- dissociation of adsorbed CH3CH2I into adsorbed CH3CHI and H on Cl-precovered Ru(0001) (5.9 Cl atoms per nm²), 1.02 nm² of surface per periodic cell: harmonic transition-state theory on r²SCAN+rVV10//rev-vdW-DF2 (remark: the same calculation in rev-vdW-DF2 missed its lab check on clean surfaces' barriers; the barrier may be too high, as the path starts above the reactants' lowest state) log10(k_1/s⁻¹), forward step, T = 200 °C 3.8, log10(k_1/s⁻¹), forward step, T = 300 °C 5.3, log10(k_1/s⁻¹), forward step, T = 400 °C 6.3, log10 of the reverse rate constant in s⁻¹ at 300 °C, per site at unit coverages 7.3
- reaction MoO2(acac)2* → MoO(acac)2* + O* on Mo(321) precovered with 5.4 CO per nm², 1.67 nm² cell, acac: acetylacetonate: harmonic transition-state theory on RPBE//rev-vdW-DF2 (remark: the surface itself rearranges; the layer rearranges into a higher form than its reference, and a lower one may exist; may be too fast, as any rise to the separated fragments isn't counted) log10(k_1/s⁻¹), forward step, T = 200 °C 9.9, log10(k_1/s⁻¹), forward step, T = 300 °C 10.6, log10(k_1/s⁻¹), forward step, T = 400 °C 11.1, decadic logarithm of the reactive sticking coefficient at 300 °C in the absence of blocking by the layer -1.3